Calculated properties

With harmonic transition-state theory on r²SCAN+rVV10//rev-vdW-DF2, we obtain for the reaction SiClN(CH$_{3}$)$_{2}$* → N(CH$_{3}$)$_{2}$* + SiCl* on Ni-terminated δ-Ni$_{2}$Si(100) (axes b < a < c) (remark: the same calculation in rev-vdW-DF2 missed its lab check on barriers) a base-10 logarithm of the forward reaction rate constant in s⁻¹ at 200 °C of 1.4, a base-10 logarithm of the forward reaction rate constant in s⁻¹ at 300 °C of 3.4, a base-10 logarithm of the forward reaction rate constant in s⁻¹ at 400 °C of 4.9 and a log10(k$_{rev}$/s⁻¹) at 300 °C, per site at unit coverages of 7.8.
Calculations on the reaction Al(CH3CH(CH2)CH3)* + H* → Al* + CH3CH(CH3)CH3* on Al-terminated Al3Ta(110) with harmonic transition-state theory on r²SCAN+rVV10//rev-vdW-DF2 (remark: the same calculation in rev-vdW-DF2 missed its lab check on barriers; a lower minimum lies just before the saddle) yield a log₁₀(k$_{1}$/s⁻¹), forward step, per site with θ = 1 for each adsorbed reactant, T = 200 °C of -2.0, a log₁₀(k$_{1}$/s⁻¹), forward step, per site with θ = 1 for each adsorbed reactant, T = 300 °C of 0.6 and a log₁₀(k$_{1}$/s⁻¹), forward step, per site with θ = 1 for each adsorbed reactant, T = 400 °C of 2.4.
With harmonic transition-state theory on RPBE//rev-vdW-DF2, we obtain for decomposition of adsorbed CHC(O)O to adsorbed CO$_{2}$ and adsorbed CH on the Ru(10$\bar{1}$1) surface a base-10 logarithm of the forward reaction rate constant in s⁻¹ at 200 °C of 5.2, a base-10 logarithm of the forward reaction rate constant in s⁻¹ at 300 °C of 6.5, a base-10 logarithm of the forward reaction rate constant in s⁻¹ at 400 °C of 7.5 and a log10(k$_{rev}$/s⁻¹) at 300 °C, per site at unit coverages of -0.1.
With harmonic transition-state theory on RPBE//rev-vdW-DF2, we obtain for the elementary step Mo(NH$_{2}$)I$_{3}$* → MoI$_{3}$* + NH$_{2}$* on the Mo/N termination of β-Mo$_{2}$N(001) (remark: the program warned about an electronic state; close to its periodic image, so may depend on the cell's size; further bonds break past the saddle) a base-10 logarithm of the forward reaction rate constant in s⁻¹ at 200 °C of 3.1, a base-10 logarithm of the forward reaction rate constant in s⁻¹ at 300 °C of 4.9 and a base-10 logarithm of the forward reaction rate constant in s⁻¹ at 400 °C of 6.1.